First-principles data

Ni(SO4)2 (space group No. 12); r2SCAN+U+rVV10; bulk over shear modulus 1.80; longitudinal sound speed 3.18 km/s; transverse sound speed 1.80 km/s; mean sound speed 2.00 km/s; Debye temperature 259 K; minimum lattice thermal conductivity 0.71 W/(m K)
CoAl3 (space group P42/mnm); DFT-r2SCAN (remark: metallic, and in good metals electrons carry most of the heat); bulk over shear modulus 1.51; longitudinal sound speed 7.64 km/s; transverse sound speed 4.53 km/s; mean sound speed 5.01 km/s; Debye temperature 606 K; minimum lattice thermal conductivity 1.5 W/(m K)
Sc4GeAsTe2 (space group P2/m); DFT-r2SCAN (remark: metallic, and in good metals electrons carry most of the heat); bulk over shear modulus 1.52; longitudinal sound speed 5.22 km/s; transverse sound speed 3.09 km/s; mean sound speed 3.42 km/s; Debye temperature 358 K; minimum lattice thermal conductivity 0.78 W/(m K)
ordered CdSnAs1.5P0.5 (space group No. 5); r2SCAN+rVV10; bulk over shear modulus 2.24; longitudinal sound speed 4.18 km/s; transverse sound speed 2.21 km/s; mean sound speed 2.47 km/s; Debye temperature 245 K; minimum lattice thermal conductivity 0.53 W/(m K)
ordered CaGa0.2Al0.8Si (space group No. 187); DFT-r2SCAN (remark: metallic, and in good metals electrons carry most of the heat); bulk over shear modulus 1.42; longitudinal sound speed 6.62 km/s; transverse sound speed 3.99 km/s; mean sound speed 4.42 km/s; Debye temperature 469 K; minimum lattice thermal conductivity 1.0 W/(m K)
Sr2GaSn (space group No. 11); DFT-r2SCAN (remark: metallic, and in good metals electrons carry most of the heat); bulk over shear modulus 1.37; longitudinal sound speed 3.90 km/s; transverse sound speed 2.37 km/s; mean sound speed 2.62 km/s; Debye temperature 244 K; minimum lattice thermal conductivity 0.47 W/(m K)
CrRh6In5 (space group No. 65); DFT-r2SCAN (remark: metallic, and in good metals electrons carry most of the heat); bulk over shear modulus 2.45; longitudinal sound speed 4.98 km/s; transverse sound speed 2.56 km/s; mean sound speed 2.87 km/s; Debye temperature 338 K; minimum lattice thermal conductivity 0.88 W/(m K)
La2Pd3AuSn2 (space group No. 156); DFT-r2SCAN (remark: metallic, and in good metals electrons carry most of the heat); bulk over shear modulus 2.89; longitudinal sound speed 3.61 km/s; transverse sound speed 1.75 km/s; mean sound speed 1.97 km/s; Debye temperature 208 K; minimum lattice thermal conductivity 0.50 W/(m K)
CsMnBr3 (space group P63/mmc); r2SCAN+U+rVV10; bulk over shear modulus 2.23; longitudinal sound speed 2.59 km/s; transverse sound speed 1.37 km/s; mean sound speed 1.53 km/s; Debye temperature 144 K; minimum lattice thermal conductivity 0.29 W/(m K)
SrCuGaAl (space group No. 160); DFT-r2SCAN (remark: metallic, and in good metals electrons carry most of the heat); bulk over shear modulus 1.62; longitudinal sound speed 4.72 km/s; transverse sound speed 2.74 km/s; mean sound speed 3.04 km/s; Debye temperature 322 K; minimum lattice thermal conductivity 0.72 W/(m K)
ordered BaIn2.5Ga1.5 (space group No. 115); DFT-r2SCAN (remark: metallic, and in good metals electrons carry most of the heat); bulk over shear modulus 2.02; longitudinal sound speed 3.38 km/s; transverse sound speed 1.84 km/s; mean sound speed 2.06 km/s; Debye temperature 204 K; minimum lattice thermal conductivity 0.43 W/(m K)
MnIr2Ga4 (space group No. 166); DFT-r2SCAN (remark: metallic, and in good metals electrons carry most of the heat); bulk over shear modulus 2.89; longitudinal sound speed 4.62 km/s; transverse sound speed 2.25 km/s; mean sound speed 2.53 km/s; Debye temperature 304 K; minimum lattice thermal conductivity 0.83 W/(m K)